Computed values

## amorphous SiO2 with 4.1 OH per 100 Å² of surface, reaction O-H* + HfCl4 → O-HfCl3* + HCl at a full inhibitor layer of phenol (bound by phenol + OH* → C6H5O* + H2O; 4.1 per nm²), less one molecule per cell,, 1.45 nm² cell
HSE06-D3(BJ)//r2SCAN+rVV10 results
remark: not checked against measurements; one patch of a glass that a learned potential made; the slab has a lower form
apparent barrier (transition state vs. separated reactants): 0.77 eV
ΔE‡ (from the adsorbed state): 1.49 eV
inhibitor-induced shift in transition-state energy (inhibited minus uninhibited surface, each at its best site): 1.50 eV
final-state energy with products adsorbed, relative to reactants at infinite separation: 0.16 eV
ΔE, separated reactants → separated products: 0.14 eV

## Cu2O(100) with 5.6 bridging OH per nm² (a model of copper's native oxide), carrying the product of Ru(C6H6)(chd) → C12H13Ru* + H* (by C-H scission, and then H2O leaves to the gas, taking the surface's OH with it), reaction Ru(chd)(C6H5)* + H2 → Ru(C6H5)(H2)* + chd (with the co-reactant's H-H bond parted), 1.43 nm² cell, gas at 10 Pa
transition-state theory on optB88-vdW//r2SCAN+rVV10 results
remark: not checked against measurements; the precursor's own reaction is doubtful; with estimated vibrations
E_a,des of the gaseous product at 250 °C (Arrhenius): 0.71 eV
base-10 logarithm of the product desorption rate constant in s⁻¹ at 250 °C: 9.3